Relaxed structures from a DFT study of Mg on Si's site next to interstitial Na in SiO2 (P3221)

They can include metastable forms, forms that only their symmetry keeps from distorting, and reference structures, such as a clean host or a free molecule. Many lattices were held, and may come from another functional. Learned potentials proposed many of the starting structures, and made any amorphous part.

A supercell with the defect (1 Mg, 1 Na, 96 O and 47 Si atoms, net moment 1 μB), relaxed in HSE06:
145
Lattice="-12.2981 4.2602 0 -2.4596 -12.7805 0 7.3788 4.2602 10.8321" pbc="T T T"
Si -8.532 -6.265 0.033
Si -6.002 -2.067 0.045
Si -1.217 -2.058 0.023
Si -11.075 -2.007 0.016
Si -8.363 2.333 0.054
O -12.013 -6.203 0.403
O -11.977 2.391 0.493
O -4.572 -10.28 0.61
O -9.601 -1.66 0.583
O -2.182 -6.065 0.67
O -7.08 -6.04 0.679
O -4.61 -1.896 0.811
O -6.976 2.582 0.798
O -2.157 -11.082 1.134
O -4.634 -6.87 1.131
O -7.159 -2.497 1.076
O -9.505 1.783 1.055
O -9.565 -6.711 1.186
O -12.02 -2.479 1.223
O -4.542 1.717 1.17
O -2.102 -2.323 1.343
Si -11.079 -6.486 1.684
Si -8.597 -2.213 1.734
Si -10.971 2.011 1.698
Si -3.595 -10.767 1.796
Si -6.049 -6.527 1.822
Si -1.175 -6.467 1.858
Si -5.958 1.966 1.888
Si -3.567 -2.209 1.996
O -9.18 -3.574 2.357
O -11.458 0.65 2.406
O -11.541 -7.811 2.467
O -6.531 0.572 2.451
O -1.708 0.685 2.497
O -6.599 -7.851 2.553
O -1.68 -7.817 2.553
O -11.222 -5.196 2.638
O -3.942 -3.594 2.718
O 1.36 -1.084 2.812
O -3.512 -9.624 2.93
O -5.873 -5.336 2.878
O -8.474 -1.111 2.902
O -1.096 -5.287 2.953
O -3.604 -1.005 3.076
O -5.849 3.01 3.093
Si -10.258 -4.165 3.409
Si -0.126 -4.163 3.576
Si -7.52 -0.012 3.588
Si -10.035 4.28 3.562
Si -7.565 -8.472 3.689
Si -2.619 -8.504 3.655
Si -5.029 -4.267 3.712
Si -2.631 0.123 3.695
O -11.119 -2.967 4.066
O -8.693 -7.427 4.15
O -1.04 -2.988 4.187
O 1.286 1.105 4.246
O -8.45 1.153 4.195
O -6.005 -3.117 4.268
O -3.578 -7.408 4.352
O -3.498 1.301 4.372
O -9.536 -4.937 4.593
O -9.129 3.612 4.715
O -1.69 -9.158 4.795
O 0.793 -4.763 4.765
O -6.638 -0.642 4.777
O -1.68 -0.521 4.831
O -4.216 -4.936 4.94
O -4.185 3.794 4.927
Si -8.706 -6.172 5.203
Si 1.296 -6.198 5.303
Si -6.095 -2.008 5.432
Si -1.151 -1.931 5.399
Si 1.257 2.22 5.412
Si -8.571 2.252 5.369
Si -3.597 -6.294 5.525
O -7.246 -5.722 5.539
Si -3.681 2.394 5.554
O -9.497 -1.858 5.869
O -2.108 -6.013 6.071
O -4.639 -1.744 6.067
O 0.291 -1.715 6.071
O 2.706 2.412 6.059
O -7.141 2.514 6.057
O -2.257 2.663 6.276
O 0.376 -6.678 6.537
O -2.165 -2.492 6.519
O 2.723 -2.541 6.517
O -7.086 6.09 6.514
O -7.082 -2.505 6.606
O 0.226 1.767 6.567
O -4.509 -6.926 6.732
O -4.71 1.818 6.658
Mg -6.437 -6.575 6.933
Si -8.59 -2.312 7.13
Si -1.066 -6.485 7.206
Si 1.299 -2.253 7.206
Si -3.601 -2.231 7.196
Si -6.209 1.938 7.245
Si 3.77 1.978 7.191
Si -1.159 2.083 7.302
O -6.712 0.483 7.727
O -9.102 -3.689 7.787
O -4.604 4.705 7.843
O -1.48 -7.906 7.851
O -4.08 -3.601 7.877
O 0.776 -3.616 7.879
O 3.321 0.584 7.872
O -1.674 0.732 7.983
O 3.651 -5.435 8.278
O -3.503 -1.102 8.338
O -5.581 -5.689 8.406
O -1.054 -5.398 8.393
O 1.406 -1.131 8.355
O 3.776 3.104 8.355
O -0.943 3.219 8.459
O -6.313 2.873 8.564
Na -2.661 4.75 8.847
Si -7.613 -0.121 8.926
Si 2.297 -8.565 8.978
Si -4.912 -4.356 9.021
Si 2.376 -0.036 9.022
Si -0.129 -4.254 9.051
Si -2.613 0.009 9.071
Si -5.406 4.12 9.055
Si 0.131 4.28 9.069
O -6.071 -3.411 9.642
O 1.408 -7.411 9.666
O 3.854 -3.231 9.68
O -1.076 -3.139 9.717
O -3.603 1.079 9.75
O 1.464 1.108 9.694
O -0.773 5.439 9.755
O 5.999 0.943 9.861
O -6.655 -0.855 9.992
O -4.27 3.581 10.137
O 5.71 3.552 10.099
O 0.806 -4.905 10.192
O -3.899 -4.809 10.205
O 3.256 -0.718 10.181
O -1.658 -0.631 10.196
O 1.036 3.621 10.203
Si -6.131 -2.192 10.706
Si 1.348 -6.285 10.819
Si 3.767 -2.099 10.823
